KBaAg2O4 (P4/mmm) by DFT-r2SCAN => volume 16.0 Å³/atom
N2 Si7 V9 (P312), ISPIN = 1 by DFT-r2SCAN => volume 11.7 Å³/atom